Relaxed structures from a DFT study of Mg on Al's site at the Al core of the 30° Shockley partial in AlAs (F-43m)

They can include metastable forms and reference structures, such as a clean host or a free molecule. Learned potentials proposed many of the starting structures, and made any amorphous part.

The defect in the dipole's cell (Al287As288Mg, charge -1), relaxed in r2SCAN:
576
Lattice="21.4726 -19.6914 0.9582 20.3661 19.6914 -0.876 0 0 16.0645" pbc="T T T"
As 12.511 9.407 -0.368
Al 14.845 10.22 -0.253
Al 28.772 10.249 -0.31
As 17.219 6.138 -0.201
As 24.189 6.135 -0.164
Al 19.54 6.952 -0.166
Al 26.496 6.962 -0.214
As 19.515 9.41 -0.185
As 26.467 9.412 -0.226
Al 21.836 10.229 -0.176
As 14.871 12.688 -0.235
Al 17.205 13.504 -0.16
Al 24.158 13.511 -0.169
As 21.949 2.856 -0.081
Al 17.285 3.68 -0.132
Al 24.252 3.679 -0.096
As 21.839 12.686 -0.145
As 17.264 15.965 -0.08
As 24.182 15.965 -0.09
Al 15.239 0.405 0.025
Al 22.082 0.4 0.038
Al 19.598 16.803 -0.049
As 12.996 -0.468 0.095
Al 26.88 -2.883 0.249
Al 13.015 -2.93 0.261
As 29.332 -6.971 0.399
Al 10.752 -6.302 0.447
As 31.671 -3.621 0.398
Al 31.659 -6.108 0.489
As 10.779 -3.898 0.455
As 8.405 -7.006 0.6
Al 6.124 -2.88 0.743
Al 34.028 -2.825 0.8
As 6.193 -0.423 0.978
Al 3.942 0.425 0.989
As 34.163 -0.357 1.114
As 41.235 -0.424 1.05
Al 38.952 0.418 1.101
As 4.239 2.877 1.223
Al 6.616 3.64 1.327
As 6.66 6.116 1.401
Al 34.538 3.753 1.452
As 34.583 6.199 1.499
As 32.222 3.036 1.633
Al 9.003 6.913 1.569
Al 11.343 10.25 1.618
As 11.445 2.803 1.679
As 13.708 6.129 1.715
Al 29.938 7.041 1.682
As 29.936 9.473 1.688
As 9.619 -0.633 1.825
Al 13.764 3.664 1.791
As 27.657 6.15 1.79
Al 16.036 6.947 1.794
Al 23.027 6.955 1.844
As 16.022 9.409 1.765
As 22.997 9.41 1.828
Al 18.349 10.225 1.821
Al 25.312 10.233 1.791
As 18.363 12.686 1.849
As 25.308 12.684 1.822
As 18.47 2.863 1.897
As 25.415 2.86 1.921
Al 20.78 3.68 1.916
Al 27.713 3.692 1.854
As 20.713 6.137 1.85
Al 20.687 13.509 1.871
As 20.729 15.967 1.95
Al 23.051 16.806 1.938
As 30.053 -0.435 1.98
Al 11.816 0.379 2.049
Al 18.642 0.409 2.045
As 16.361 -0.42 2.063
As 23.232 -0.427 2.073
Al 25.522 0.404 2.065
As 18.749 -16.813 2.19
Al 21.072 -15.985 2.165
As 21.141 -13.524 2.245
As 21.074 -3.695 2.187
Al 16.454 -2.876 2.192
Al 23.386 -2.883 2.199
Al 16.527 -12.684 2.296
Al 23.469 -12.711 2.263
As 16.53 -10.233 2.324
As 23.488 -10.249 2.288
Al 18.844 -9.42 2.282
Al 25.819 -9.448 2.343
As 18.82 -6.964 2.265
As 25.806 -6.983 2.31
Al 14.195 -6.171 2.328
Al 21.134 -6.152 2.255
As 14.168 -3.721 2.271
As 28.084 -3.702 2.292
Al 30.403 -2.844 2.332
Al 32.186 0.681 2.291
Al 11.906 -9.468 2.443
Al 28.132 -6.164 2.381
Al 9.599 -3.034 2.421
As 30.494 -10.293 2.48
As 11.909 -7.043 2.451
As 32.834 -6.957 2.524
Al 7.254 -6.183 2.629
Al 35.176 -6.163 2.716
As 7.265 -3.74 2.704
As 35.228 -3.694 2.789
Al 37.586 -2.887 2.889
As 2.784 -0.423 2.962
Al 7.565 0.316 2.971
Al 0.518 0.423 3.008
As 37.786 -0.428 3.079
Al 35.492 0.391 3.133
As 7.837 2.778 3.319
As 35.657 2.863 3.419
Al 33.433 7.009 3.531
Al 10.202 3.566 3.639
As 10.185 6.062 3.599
As 12.513 9.41 3.647
Al 31.138 3.837 3.686
As 31.103 6.266 3.672
Al 12.509 6.928 3.701
Al 28.776 10.266 3.712
As 14.966 2.858 3.833
As 17.22 6.138 3.816
Al 26.498 6.969 3.8
As 19.517 9.411 3.831
As 26.471 9.421 3.791
Al 14.846 10.226 3.76
Al 21.838 10.232 3.839
As 14.867 12.696 3.776
Al 24.163 13.517 3.843
As 21.951 2.86 3.939
As 28.888 2.865 3.853
Al 17.282 3.679 3.886
Al 24.254 3.684 3.92
As 24.191 6.14 3.855
Al 19.541 6.953 3.851
As 21.844 12.689 3.869
Al 17.202 13.507 3.857
As 17.255 15.97 3.939
As 24.199 15.971 3.914
Al 15.168 0.405 4.039
Al 28.992 0.392 4.029
Al 19.59 16.804 3.97
As 12.898 -0.44 4.103
As 19.792 -0.416 4.076
As 26.694 -0.424 4.089
Al 22.085 0.404 4.071
As 22.215 -16.809 4.165
Al 17.599 -15.987 4.211
Al 24.558 -15.988 4.192
As 17.608 -3.692 4.213
As 24.572 -3.701 4.228
Al 19.91 -2.872 4.187
As 17.667 -13.524 4.29
As 24.628 -13.525 4.272
Al 19.986 -12.703 4.26
As 20 -10.242 4.289
Al 15.375 -9.418 4.345
Al 22.323 -9.429 4.292
As 15.354 -6.969 4.336
As 22.305 -6.969 4.272
Al 24.629 -6.161 4.302
Al 17.66 -6.146 4.275
Al 12.985 -2.897 4.26
Al 26.89 -2.876 4.268
Al 26.974 -12.739 4.357
As 26.998 -10.264 4.362
As 13.069 -10.246 4.44
As 29.342 -6.96 4.41
Al 10.735 -6.214 4.45
As 10.725 -3.788 4.438
As 31.698 -3.596 4.398
Al 29.331 -9.443 4.464
Al 31.669 -6.093 4.498
As 8.408 -6.987 4.617
Al 6.147 -2.861 4.749
Al 34.08 -2.863 4.804
As 6.237 -0.411 4.924
Al 32.286 0.675 4.893
Al 3.976 0.419 4.96
As 41.203 -0.423 5.081
Al 38.921 0.417 5.122
As 34.426 -0.445 5.189
As 4.253 2.873 5.227
Al 6.643 3.607 5.328
As 6.67 6.096 5.405
Al 34.573 3.773 5.453
As 34.598 6.213 5.52
Al 9.008 6.908 5.577
Al 11.343 10.25 5.631
As 9.453 -0.559 5.682
As 11.44 2.797 5.703
As 32.288 3.005 5.664
As 13.707 6.128 5.731
Al 29.949 7.032 5.696
As 29.939 9.47 5.705
Al 13.75 3.66 5.81
Al 27.716 3.697 5.843
As 27.662 6.154 5.802
Al 16.034 6.948 5.808
As 16.022 9.411 5.779
As 22.997 9.414 5.845
Al 18.349 10.227 5.835
Al 25.311 10.239 5.806
As 25.309 12.689 5.836
As 18.464 2.865 5.916
As 25.421 2.862 5.934
Al 20.775 3.681 5.933
As 20.711 6.138 5.868
Al 23.024 6.958 5.86
As 18.365 12.688 5.863
Al 20.691 13.512 5.884
Al 23.066 16.81 5.942
As 30.304 -0.356 6.034
As 20.74 15.971 5.961
As 16.32 -0.414 6.073
As 23.253 -0.421 6.098
Al 11.636 0.339 6.066
Al 18.61 0.41 6.06
Al 25.551 0.406 6.08
As 18.744 -16.813 6.202
Al 21.068 -15.983 6.18
As 21.08 -3.69 6.21
Al 16.428 -2.869 6.207
Al 23.394 -2.877 6.219
As 21.141 -13.521 6.26
Al 16.54 -12.674 6.313
Al 23.47 -12.704 6.278
As 16.535 -10.224 6.347
As 23.494 -10.241 6.303
Al 18.849 -9.413 6.302
As 18.823 -6.958 6.288
As 25.822 -6.968 6.323
Al 14.18 -6.148 6.342
Al 21.139 -6.147 6.274
As 14.136 -3.697 6.282
As 28.124 -3.674 6.301
Al 30.448 -2.804 6.336
Al 25.827 -9.436 6.355
Al 28.151 -6.144 6.393
Al 9.552 -2.859 6.42
As 30.496 -10.295 6.492
Al 11.896 -9.435 6.454
As 11.885 -6.998 6.455
As 32.834 -6.955 6.538
Al 7.251 -6.162 6.642
Al 35.181 -6.178 6.741
As 7.264 -3.727 6.718
As 35.236 -3.712 6.821
Al 37.59 -2.889 6.918
As 2.816 -0.418 6.953
Al 7.593 0.314 6.975
Al 0.544 0.421 7.012
As 37.807 -0.429 7.14
Al 35.543 0.449 7.18
As 7.826 2.786 7.35
As 35.683 2.898 7.438
Al 33.436 7.025 7.544
Al 10.188 3.572 7.645
As 10.184 6.068 7.615
Al 31.123 3.788 7.666
As 31.12 6.227 7.681
Al 12.508 6.931 7.715
As 12.513 9.412 7.662
Al 28.773 10.274 7.721
As 17.216 6.14 7.832
Al 26.496 6.969 7.813
As 19.516 9.413 7.848
As 26.471 9.422 7.804
Al 14.849 10.221 7.778
As 14.876 12.687 7.797
As 14.957 2.86 7.85
As 28.868 2.893 7.869
Al 17.272 3.68 7.902
Al 24.252 3.685 7.931
As 24.189 6.141 7.869
Al 19.536 6.954 7.867
Al 21.836 10.234 7.855
As 21.843 12.692 7.885
Al 17.21 13.505 7.875
Al 24.162 13.521 7.856
As 24.198 15.975 7.93
Al 29.059 0.449 7.996
As 21.947 2.859 7.953
As 17.272 15.968 7.958
Al 19.61 16.803 7.988
As 12.842 -0.424 8.112
As 19.767 -0.414 8.09
As 26.767 -0.415 8.09
Al 15.119 0.403 8.052
Al 22.071 0.403 8.081
As 22.222 -16.808 8.174
Al 17.629 -15.974 8.233
Al 24.565 -15.989 8.193
As 17.589 -3.684 8.228
As 24.594 -3.691 8.242
Al 19.896 -2.869 8.202
As 17.679 -13.515 8.307
As 24.632 -13.526 8.282
Al 19.997 -12.697 8.278
As 20.01 -10.238 8.305
Al 22.332 -9.424 8.308
As 22.317 -6.963 8.286
Al 24.641 -6.153 8.316
Al 17.649 -6.139 8.291
Al 12.949 -2.873 8.28
Al 26.918 -2.872 8.279
Al 26.978 -12.741 8.356
As 27 -10.265 8.372
Al 15.367 -9.406 8.36
As 15.338 -6.955 8.352
As 29.341 -6.962 8.426
As 10.678 -3.734 8.433
As 31.686 -3.611 8.418
As 13.054 -10.221 8.455
Al 29.332 -9.446 8.477
Al 10.716 -6.162 8.458
Al 31.669 -6.108 8.518
As 8.404 -6.98 8.627
Al 6.146 -2.861 8.756
Al 34.052 -2.896 8.819
As 6.242 -0.407 8.924
Al 3.982 0.421 8.968
As 34.33 -0.428 9.143
As 41.263 -0.425 9.106
Al 38.985 0.421 9.146
As 4.247 2.877 9.239
Al 6.626 3.641 9.326
As 6.663 6.119 9.418
Al 34.605 3.777 9.479
As 34.594 6.215 9.53
Al 32.271 0.67 9.626
Al 9.007 6.912 9.59
Al 11.344 10.249 9.649
As 11.432 2.807 9.717
As 32.277 3.05 9.698
As 13.705 6.131 9.748
Al 29.952 7.032 9.698
As 29.938 9.473 9.71
Al 13.742 3.663 9.825
As 27.662 6.16 9.816
Al 16.032 6.948 9.827
As 16.022 9.412 9.8
Al 25.308 10.236 9.82
As 9.46 -0.542 9.9
As 18.454 2.862 9.93
As 25.416 2.861 9.944
Al 20.768 3.678 9.947
Al 27.705 3.706 9.878
As 20.706 6.135 9.883
Al 23.021 6.956 9.875
As 22.994 9.411 9.86
Al 18.349 10.228 9.854
As 18.368 12.69 9.884
As 25.303 12.687 9.851
Al 20.695 13.514 9.903
As 20.749 15.973 9.985
Al 23.079 16.812 9.964
As 16.268 -0.409 10.1
As 23.266 -0.422 10.089
As 30.193 -0.407 10.103
Al 11.633 0.359 10.113
Al 18.575 0.406 10.076
Al 25.566 0.407 10.073
As 18.762 -16.808 10.226
Al 21.085 -15.983 10.198
As 21.083 -3.691 10.215
Al 16.406 -2.863 10.225
Al 23.397 -2.878 10.227
As 21.15 -13.522 10.277
Al 16.543 -12.675 10.329
Al 23.478 -12.707 10.293
As 23.498 -10.244 10.319
Al 18.851 -9.414 10.314
As 18.825 -6.959 10.294
As 25.822 -6.971 10.339
Al 21.14 -6.147 10.284
As 14.106 -3.683 10.303
As 28.121 -3.681 10.327
As 16.536 -10.225 10.354
Al 25.829 -9.439 10.368
Al 28.15 -6.153 10.414
Al 14.165 -6.134 10.361
Al 30.461 -2.869 10.392
As 30.496 -10.293 10.509
Al 11.884 -9.398 10.472
As 11.856 -6.948 10.48
Al 9.537 -2.856 10.457
As 32.834 -6.957 10.559
Al 7.245 -6.171 10.653
As 7.258 -3.737 10.728
Al 35.181 -6.179 10.752
As 35.235 -3.714 10.829
Al 37.588 -2.889 10.926
Al 7.535 0.38 10.944
As 2.868 -0.416 10.997
As 37.797 -0.425 11.112
Al 0.578 0.416 11.053
Al 35.531 0.449 11.198
As 7.797 2.828 11.357
As 35.674 2.902 11.472
Al 10.17 3.574 11.648
As 10.179 6.068 11.635
Al 33.435 7.019 11.559
As 31.11 6.247 11.687
Al 12.505 6.927 11.732
As 12.512 9.409 11.681
Al 28.777 10.268 11.735
Al 31.098 3.815 11.752
As 17.212 6.132 11.849
Al 26.496 6.973 11.829
As 26.471 9.425 11.819
Al 14.845 10.226 11.797
As 14.867 12.697 11.819
As 14.945 2.852 11.868
As 28.852 2.884 11.89
Al 17.267 3.671 11.921
Al 24.248 3.684 11.945
As 24.19 6.14 11.882
Al 19.534 6.949 11.884
As 19.515 9.409 11.864
Al 21.836 10.231 11.872
As 21.847 12.69 11.903
Al 17.203 13.509 11.891
Al 24.167 13.518 11.875
As 21.946 2.858 11.963
As 17.258 15.973 11.975
As 24.211 15.976 11.956
Al 19.598 16.804 12.003
As 19.783 -0.418 12.076
As 26.718 -0.424 12.101
Al 15.08 0.397 12.104
Al 22.08 0.402 12.074
Al 29.002 0.438 12.111
As 22.228 -16.812 12.198
Al 24.568 -15.994 12.212
As 17.597 -3.691 12.226
Al 19.902 -2.873 12.207
As 12.768 -0.424 12.202
Al 17.624 -15.975 12.252
As 17.679 -13.515 12.323
As 24.632 -13.53 12.303
Al 19.997 -12.7 12.292
As 20.008 -10.24 12.318
Al 22.329 -9.428 12.322
As 15.346 -6.964 12.35
As 22.31 -6.968 12.3
Al 24.634 -6.163 12.332
Al 17.655 -6.145 12.298
As 24.58 -3.701 12.254
Al 12.941 -2.873 12.321
Al 26.9 -2.881 12.302
Al 26.973 -12.731 12.372
As 26.996 -10.26 12.389
As 13.061 -10.232 12.446
Al 15.372 -9.413 12.369
As 29.339 -6.966 12.446
Al 29.331 -9.447 12.493
Al 10.694 -6.126 12.508
Al 31.667 -6.105 12.54
As 10.638 -3.665 12.517
As 31.698 -3.612 12.466
As 8.397 -6.981 12.645
Al 6.17 -2.888 12.776
Al 34.086 -2.868 12.842
As 6.362 -0.428 12.961
Al 4.063 0.412 13.013
As 34.391 -0.452 13.125
As 41.22 -0.422 13.112
Al 38.926 0.414 13.164
As 4.256 2.874 13.262
Al 6.614 3.671 13.344
As 6.659 6.138 13.437
Al 34.56 3.801 13.512
As 34.605 6.237 13.547
Al 9.005 6.919 13.609
As 11.391 2.777 13.744
As 32.265 3.103 13.718
Al 29.948 7.028 13.72
As 29.937 9.466 13.725
Al 11.343 10.249 13.666
Al 13.731 3.638 13.845
As 13.693 6.111 13.767
As 27.656 6.159 13.831
Al 16.024 6.937 13.842
As 16.017 9.403 13.814
Al 25.308 10.228 13.839
As 18.467 2.861 13.943
Al 27.691 3.706 13.9
As 20.711 6.134 13.898
Al 23.025 6.952 13.891
As 22.994 9.407 13.876
Al 18.346 10.223 13.868
As 18.365 12.685 13.895
As 25.298 12.677 13.873
Al 20.691 13.51 13.917
Mg 32.311 0.623 14.011
As 25.403 2.858 13.959
Al 20.778 3.677 13.962
As 20.743 15.97 13.995
Al 23.069 16.811 13.98
As 30.077 -0.462 14.134
As 16.341 -0.423 14.077
As 23.234 -0.428 14.099
Al 18.627 0.406 14.072
Al 25.525 0.401 14.086
As 18.749 -16.817 14.244
Al 21.075 -15.99 14.215
As 21.076 -3.694 14.228
Al 16.436 -2.878 14.231
Al 23.389 -2.883 14.241
As 21.141 -13.529 14.294
Al 16.547 -12.665 14.345
Al 23.47 -12.714 14.31
As 23.487 -10.253 14.336
Al 18.852 -9.412 14.329
As 18.824 -6.959 14.308
Al 21.138 -6.15 14.299
As 14.145 -3.716 14.297
As 28.079 -3.723 14.344
Al 11.644 0.362 14.273
As 16.538 -10.218 14.369
Al 25.818 -9.454 14.389
As 25.802 -6.991 14.357
Al 14.186 -6.166 14.367
Al 28.127 -6.179 14.431
Al 30.393 -2.867 14.402
As 30.494 -10.289 14.527
Al 11.897 -9.447 14.468
As 11.887 -7.011 14.456
As 32.832 -6.96 14.578
Al 9.548 -3.001 14.649
Al 7.243 -6.198 14.68
Al 35.173 -6.167 14.781
As 7.235 -3.76 14.774
As 35.217 -3.701 14.874
Al 37.573 -2.89 14.95
As 2.851 -0.415 14.989
Al 0.562 0.417 15.042
Al 7.362 0.41 15.078
As 37.764 -0.428 15.165
Al 35.478 0.418 15.205
As 9.552 -0.612 15.315
As 7.778 2.844 15.372
As 35.659 2.882 15.477
Al 33.427 7.013 15.576
Al 10.168 3.582 15.686
Al 31.091 3.834 15.717
As 10.173 6.071 15.653
As 31.095 6.265 15.726
Al 12.504 6.926 15.75
As 14.97 2.853 15.879
As 28.845 2.88 15.896
As 19.786 -0.418 16.104
As 26.639 -0.432 16.126
Al 28.909 0.416 16.051
As 22.224 -16.813 16.213
Al 24.565 -15.995 16.234
As 17.605 -3.694 16.247
Al 19.907 -2.874 16.226
Al 17.605 -15.983 16.266
As 17.67 -13.521 16.34
As 24.629 -13.532 16.318
Al 19.988 -12.704 16.309
As 20.001 -10.244 16.336
Al 22.323 -9.433 16.34
As 22.302 -6.973 16.318
Al 24.625 -6.168 16.35
Al 17.658 -6.149 16.317
As 24.564 -3.708 16.273
Al 26.971 -12.739 16.402
As 26.993 -10.267 16.412
Al 15.371 -9.42 16.388
As 15.351 -6.971 16.372
As 13.059 -10.238 16.469
Al 29.327 -9.45 16.514
